DFT results

* monoclinic ordered Sc0.125Al0.875N in Cm, #8, substitutional manganese impurity at the aluminum site (Mn_Al), an ordered alloy, on the 2a site with 4 N neighbours at a mean 1.91 Å: r2SCAN meta-GGA nearest-neighbour Mn–N distance, charge state -1 2.04 Å, Mn displacement from the ideal lattice site, charge state -1 0.05 Å